compound	space group	case	functional	remark	result
Ni6 Pt5 V1	Immm	neutral Pt vacancy (site 3 of 3), 36-atom host supercell	r2SCAN	-	average displacement of first-nearest-neighbor atoms away from the defect site -0.073 Å; maximum atomic displacement in the host lattice 0.154 Å
RbMgH2F	P4/mmm	neutral Mg vacancy, 40-atom cell	r2SCAN	-	average displacement of first-nearest-neighbor atoms away from the defect site 0.244 Å; maximum atomic displacement in the host lattice 0.280 Å
Al4 Au3 Ga1 La2	P-4m2	neutral Al vacancy (site 3 of 3), 30-atom host supercell	r2SCAN	-	average displacement of first-nearest-neighbor atoms away from the defect site -0.193 Å; maximum atomic displacement in the host lattice 0.468 Å
ordered Hf0.5Zr0.5AuGe2	P4mm	neutral Hf vacancy, 32-atom host supercell	r2SCAN	-	average displacement of first-nearest-neighbor atoms away from the defect site -0.058 Å; maximum atomic displacement in the host lattice 0.082 Å
Al2 Co8 Ti1 W1	P3m1	neutral Co vacancy (site 1 of 4), 36-atom host supercell	r2SCAN	doubtful: the result may have an error that comes from the set-up or the analysis	average displacement of first-nearest-neighbor atoms away from the defect site -0.190 Å
Bi2 Rh2 Y1	Pmmn	neutral Bi vacancy (10-fold site), 30-atom host supercell	r2SCAN	-	average displacement of first-nearest-neighbor atoms away from the defect site -0.045 Å; maximum atomic displacement in the host lattice 0.295 Å
ordered ZnSe0.75Te0.25	Pmm2	neutral Se vacancy (site 1 of 2), 32-atom host supercell	r2SCAN+D3(BJ)	-	average displacement of first-nearest-neighbor atoms away from the defect site -0.204 Å; maximum atomic displacement in the host lattice 0.271 Å
Mg9LaRh3	P-1	neutral Rh vacancy (next to 10 Mg), 26-atom cell	r2SCAN	-	average displacement of first-nearest-neighbor atoms away from the defect site 0.087 Å; maximum atomic displacement in the host lattice 0.189 Å
lutetium(III) telluride	Fddd	neutral Lu vacancy (site 1 of 2), 40-atom host supercell	r2SCAN	-	average displacement of first-nearest-neighbor atoms away from the defect site -0.031 Å; maximum atomic displacement in the host lattice 0.256 Å
Cs2V5O13	I4mm	neutral O vacancy (site 1 of 4), 40-atom cell	r2SCAN	-	average displacement of first-nearest-neighbor atoms away from the defect site 0.380 Å; maximum atomic displacement in the host lattice 0.380 Å
YCo4Ni8	C2/m	neutral Y-on-Co antisite, 26-atom cell	r2SCAN	-	average displacement of first-nearest-neighbor atoms away from the defect site 0.148 Å; maximum atomic displacement in the host lattice 0.294 Å
Na3N	Pm-3m	neutral N vacancy, 32-atom cell	r2SCAN	-	average displacement of first-nearest-neighbor atoms away from the defect site 0.111 Å; maximum atomic displacement in the host lattice 0.111 Å